Task: estimate the r2SCAN result for Nb2BC in Cmcm.
Answer: net magnetic moment μ 0.0 μB/atom

Q: What does HSE06 give for AgIrS$_2$ in R3m?
A: The theoretical energy gap is 1.6 eV.

Task: estimate the r2SCAN result for Li$_2$AgTaTe$_4$ in P-42m.
Answer: net magnetic moment μ 0.0 μB/atom

Q: What does HSE06 give for BeBCN3 in P63/m?
A: The E$_f$ is -0.8 eV atom⁻¹.

Q: What does r2SCAN+U, with HSE06's ε∞ give for NaCa$_2$GdFe$_4$Ti$_8$O$_{24}$ in Pmm2?
A: The max. Gamma-point phonon frequency (incl. LO/TO splitting) is 807 cm⁻¹ and the maximum refractive index n over all polarization directions is 2.36.

Task: estimate the PBEsol result for NaCaN4 in I41/amd.
Answer: average volume per atom 12 A^3/atom

Task: estimate the r2SCAN result for NaCaBr$_3$Cl$_2$ in Pnma.
Answer: rigidity modulus 5 GPa and Young's modulus 14 GPa

Task: estimate the HSE06 result for Sr$_3$Pt$_3$As$_2$ in R-3m.
Answer: net magnetic moment μ 0.0 μB/atom

Task: estimate the r2SCAN result for L12 Co$_3$Pt.
Answer: K$_0$ 207 GPa

Task: estimate the Boltzmann equation in the hybrid HSE06 result for Ra2SiO4 in C2/m.
Answer: κ$_C$/(κ$_P$ + κ$_C$) at room temperature (phonon BTE, HSE06) 15.70 %, ratio of κ$_L$ along the most conductive direction to that along the least conductive at room temperature (Boltzmann transport, HSE06) 1.51, lowest principal lattice thermal conductivity (LTC) at room temperature from an HSE06 phonon BTE calculation 1.04 W/mK, average phonon linewidth as a percentage of frequency at room temperature from a BTE calculation at the HSE06 level 3.57 % and orientation-averaged phonon thermal conductivity at room temperature calculated with the HSE06 hybrid functional 1.32 W/mK

Task: estimate the HSE06 result for Zn$_2$(SeO$_3$)F$_2$ in Pnma.
Answer: highest principal lattice thermal conductivity at room temperature from the Peierls–Boltzmann equation with the HSE06 hybrid functional 3.46 W/mK

Q: What does PBEsol give for V$_2$CrFe in Fm-3m?
A: The average volume per atom is 12 A^3/atom.